Simulation summary

Task: estimate the GGA-PBEsol result for the (11-20) surface of TaWN2 (space group P3m1) (4.5 Å film).
Answer: film thickness t from the outermost nuclear positions 3.323 angstrom